First-principles data

rSCAN run on orthorhombic Hf₄CN [Cmmm, No. 65] (remark: doubtful: it includes the strain energy of another functional's geometry) finished: formation energy from the elements = -1.11 eV atom⁻¹
SevenNet-0 (machine-learned potential) run on hexagonal LiKTe [P6̄m2, No. 187] finished: formation energy from the elements = -1.05 eV atom⁻¹
RPA@r2SCAN run on cubic PdAg₃ [Pm3̄m, No. 221] finished: formation energy from the elements = -0.06 eV atom⁻¹
RPA@r2SCAN run on tetragonal AuMoTi₂ [P4/mmm, No. 123] finished: formation energy from the elements = -0.31 eV atom⁻¹
MACE-MPA-0 (machine-learned potential) run on orthorhombic CdLi₂GeSe₂Te₂ [Fmm2, No. 42] finished: formation energy from the elements = -0.64 eV atom⁻¹
PET-OMat-S (machine-learned potential) run on rhombohedral Sn₂Ge₂STe₃ [R3m, No. 160] finished: formation energy from the elements = -0.21 eV atom⁻¹
RPA@r2SCAN run on monoclinic LiH₃S₂ [C2/m, No. 12] finished: formation energy from the elements = -0.53 eV atom⁻¹
optB88-vdW run on BePb4SSe4 [R3m] (remark: doubtful: it includes the strain energy of another functional's geometry) finished: formation energy from the elements = -0.42 eV atom⁻¹
r²SCAN run on BaAg2VS4 [I222] finished: formation energy from the elements = -1.09 eV atom⁻¹
LDA run on SrZrF6 [Fm-3m] finished: formation energy from the elements = -4.09 eV atom⁻¹
PET-OMAD-S (machine-learned potential) run on Ga2AlBP4 [I-42m] finished: formation energy from the elements = -0.37 eV atom⁻¹
r²SCAN run on SrIn2P2 [R-3m] finished: formation energy from the elements = -0.78 eV atom⁻¹